First-principles data

formula & space group & system & theory & remark & result \\
\hline
In$_2$V$_2$O$_7$ & C2/m, #12 & Pb substituting for In (Pb$_\text{In}$), 25% Pb & AM05 & - & total spin moment per cell 2.999 Bohr magnetons; maximum site-projected spin moment 0.812 Bohr magnetons \\
Ba$_4$Au$_5$Ge$_3$ & Cm, #8 & - & optB88-vdW & - & density of states N(E) averaged over approximately E$_F$ ± 0.4 eV 0.389 states/eV per atom \\
MoW$_3$Cr$_9$ & R3m, #160 & - & HSEsol & - & density of states N(E) averaged over approximately E$_F$ ± 0.4 eV 0.693 states/eV per atom; E$_{mix}$ (ref. W$_4$Cr$_9$ and Mo$_4$Cr$_9$, both R$\bar{3}$m) -1.773 meV atom⁻¹ \\
Ti$_2$TaW$_2$N$_5$ & P3m1, #156 & neutral Ta antisite on the W site (TaW) (site 2 of 2), 40-atom cell & HSE06 & - & density of states N(E) averaged over approximately E$_F$ ± 0.4 eV 0.317 states/eV per atom \\
stannite-type Cu$_2$CdGeTe$_4$ & - & Re substituting for Cd (ReCd), 1 in 4 & r2SCAN & - & unit-cell parameter a 6.156 Å; lattice constant c 12.02 Å; mean distance between the dopant and its 4 nearest neighbours 2.550 Å; volumetric strain based on volume per atom -0.667 % \\
In2PSb & P-3m1 & (10-10) surface, 6.9 Å film & r2SCAN & - & surface energy per unit area 0.43 J/m² \\
Mg$_3$Nb$_6$O$_{11}$ & P$\bar{3}$m1, #164 & B substituting for O (BO) (next to 1 Mg and 3 Nb), 1 in 22 & r2SCAN & - & substitution energy E$_{sub}$ 7.25 eV \\
HfSSe & C2/m, #12 & isolated sheet, 5 layers & r²SCAN+D3(BJ) & - & E$_{vac}$ − E$_{VBM}$ 6.12 eV \\
Ni$_2$AgCu$_5$ & Pmm2, #25 & (110) slab, 8.3 Å film & r²SCAN+rVV10 & doubtful: it includes the strain energy of another functional's geometry & surface energy per unit area 1.83 J/m² \\
Pb3Sn2S4Se & I4mm & Bi substituting for Sn (next to 2 S and 4 Se), 1 in 10 & HSE06 & doubtful: the k-points may have missed a band edge, or a crossing of bands & calculated largest gap near E$_F$ 0.344 eV \\
Y$_3$Si$_4$ & Cmcm, #63 & - & HSE06 & - & density of states N(E) averaged over approximately E$_F$ ± 0.4 eV 0.278 states/eV per atom; G$_H$ 61.51 GPa; E$_{VRH}$ 147.3 GPa; polycrystalline Poisson's ratio ν (Hill average) 0.197 \\
Ca$_3$SiO & Imma, #74 & Ta substituting for Ca (TaCa) (10-fold site), 1 in 18 & r2SCAN & - & total spin moment per cell 2.937 Bohr magnetons \\
LiPrGe & P$\bar{6}$2m, #189 & - & r²SCAN+SOC & - & calculated E$_{gap}$ 0.00 eV \\
TiMoAlN & P63mc & Sb substituting for Mo, 1 in 8 & r²SCAN+D3(BJ)-ATM+SOC & - & substitution energy E$_{sub}$ 3.87 eV \\
CuSnSb & P3m1, #156 & neutral native Sn interstitial (Sn$_\text{i}$), 27-atom cell & HSE06 & - & density of states N(E) averaged over approximately E$_F$ ± 0.4 eV 0.386 states/eV per atom \\
elpasolite-type K$_2$LiFeF$_6$ & - & neutral missing Fe atom (VFe), 40-atom cell & r2SCAN & - & calculated largest gap near E$_F$ 0.825 eV; calculated electronic gap between occupied and empty levels 0.322 eV \\
Ba$_3$Mn$_2$WO$_9$ & P$\bar{3}$m1, #164 & - & r²SCAN+rVV10 & - & maximum site-projected spin moment 3.576 Bohr magnetons \\
MgHgZnS$_3$ & Imm2, #44 & - & mTASK & - & calculated E$_{gap}$ 2.67 eV \\
MnFe$_3$ & P6$_3$/mmc, #194 & (0001) slab, 5.8 Å film & r2SCAN & - & surface energy per unit area 2.06 J/m² \\
Ba$_2$Pt & R$\bar{3}$m, #166 & (11$\bar{2}$0) slab, 9.0 Å film & r²SCAN+SOC & - & surface energy per unit area 0.53 J/m² \\
MnPdCu$_4$ & F$\bar{4}$3m, #216 & Mg substituting for Mn (MgMn), 1 in 4 & PBEsol+DMFT & - & highest long-lived on-site d-electron moment in the paramagnetic (PM) phase 3.836 Bohr magnetons; largest instantaneous d-electron local moment 3.921 Bohr magnetons \\
KZrTe$_2$ & R3m, #160 & (11$\bar{2}$0) slab, 4.1 Å film & PBEsol & doubtful: the cell's symmetry or starting geometry may have kept it from a lower structure & density of states N(E) averaged over approximately E$_F$ ± 0.2 eV 0.933 states/eV per atom \\
Ti$_4$CSb$_2$ & - & thin (001)-oriented layer, about 14 Å thick (on the ordered crystal's own axes), with Sc for the outermost Ti & HSE06 & - & work function 3.17 eV \\
trirutile NiSb$_2$O$_6$ & - & (100) slab, 7.0 Å film & PBEsol & - & surface energy per unit area 1.28 J/m² \\